According to PET-MAD-S 1.6 (machine-learned potential), Ni2Pt2GeSi3 (Pm) (at 2.5 GPa) has a volume per atom of 13.7 Å³ per atom. At the r2SCAN meta-GGA level, rhombohedral Bi1 Fe1 O3 (R3m) (remark: doubtful: it includes the strain energy of another functional's geometry) shows an enthalpy of formation of -1.36 eV/atom.